{"formula": "LiMgZn3Al", "sg": "R3m", "xc": "HSE", "energy relative to the composition-weighted average of Mg₂Zn₃Al and Li₂Zn₃Al in their R-3m forms [meV atom⁻¹]": -21.58}